Calculated properties

formula; case; theory; remark; NQCC C_Q for ¹⁷O [MHz]
amorphous InGaZnO_x (In/Ga/Zn molar ratio 2/1/3); "O atom (bonded to 2 In and 2 Zn; 4.00 Å from the defect) at an O vacancy holding one H (charge -1; as H on metal; the missing O was bonded to 2 In, 1 Ga and 1 Zn; nearest metals In at 1.8 Å, In at 2.2 Å, Ga at 2.4 Å, Zn at 2.8 Å and Zn at 3.4 Å)"; HSE06 on r2SCAN geometries; "such values missed their lab check; a learned potential made the glass; it may ionize in a larger cell; metals trap two of the electrons, and in HSE06 such forms are almost never as stable as charge +1; includes a lasting rearrangement of the glass"; 3.94